{"compound": "BaNi2Si2 (barium nickel silicide)", "space_group": "Cmcm", "method": "DFT (PBE)", "density [g/cm³]": 5.17, "energy above competing phases [meV/atom]": -42, "cohesive energy [eV/atom]": 4.67, "states at Fermi level [per eV per atom]": 0.34}
{"compound": "K2Cu8S7 (potassium copper sulfide)", "space_group": "Imm2", "method": "r2SCAN meta-GGA", "volume [Å³ per atom]": 17.9}
{"compound": "RhPSe", "space_group": "P2_13", "method": "G0W0 from r2SCAN", "least direct gap by G0W0 from r2SCAN [eV]": 2.09, "excess of the least direct gap over the band gap by G0W0 from r2SCAN [eV]": 0.28}
{"compound": "ReNi intermetallic", "space_group": "Pmma", "method": "r2SCAN meta-GGA", "volume [Å³ per atom]": 12.5}
{"compound": "Mn2NiAu2", "space_group": "I4/mmm", "method": "r2SCAN meta-GGA", "largest atomic moment [μB]": 3.97, "magnetisation [T]": 0.00, "size of the spin polarisation at Fermi level [%]": 0.0, "lead of parallel spins over the best other order [meV per magnetic atom]": -5}
{"compound": "Rb2FeO3 (rubidium iron oxide)", "space_group": "Cmcm", "method": "r2SCAN meta-GGA", "volume [Å³ per atom]": 16.7}
{"compound": "BaPb2F6 (barium lead fluoride)", "space_group": "P-62m", "method": "PBE0", "calculated least direct gap [eV]": 5.51, "calculated band gap with spin-orbit coupling [eV]": 4.89, "density [g/cm³]": 7.42, "energy above competing phases [meV/atom]": 50}
{"compound": "CaIr5B4 (calcium iridium boride)", "space_group": "Fmm2", "method": "DFT (PBE)", "volume [Å³ per atom]": 15.1}
{"compound": "Ac3Cu3Sb4 (actinium copper antimonide)", "space_group": "I-43d", "method": "r2SCAN meta-GGA", "volume [Å³ per atom]": 26.2}
{"compound": "RbTlBr2 (rubidium thallium bromide)", "space_group": "Amm2", "method": "r2SCAN+rVV10", "formation energy [eV per atom]": -1.46}
{"compound": "Na5Mn4O10", "space_group": "P1", "method": "r2SCAN+U", "volume [Å³ per atom]": 10.4}
{"compound": "Cr3F8 (chromium fluoride)", "space_group": "C2/m", "method": "r2SCAN+U", "magnetic moment [μB per atom]": 0.00}
{"compound": "K2AgCeBr6 (potassium silver cerium bromide)", "space_group": "Fm-3m", "method": "r2SCAN meta-GGA", "largest atomic moment [μB]": 1.01, "magnetisation [T]": 0.03, "lead of parallel spins over the best other order [meV per magnetic atom]": 0.0}
{"compound": "chromium(III) oxychloride (CrOCl)", "space_group": "Pmmn", "system": "compare: mixture", "method": "RPBE against the same mixture", "energy in RPBE above the mixture of its competing phases [meV per atom]": 8}
{"compound": "CuTe2Br", "space_group": "P2_1/c", "method": "HSE06 hybrid DFT", "calculated band gap [eV]": 1.32, "lab value": "optical gap 1.2 eV (single crystal, 298 K, spectral reflectance)"}
{"compound": "Zr4GeTe2", "space_group": "I4/mcm", "method": "DFT (PBE)", "density [g/cm³]": 7.22, "energy above competing phases [meV/atom]": 79, "cohesive energy [eV/atom]": 5.53, "states at Fermi level [per eV per atom]": 0.65}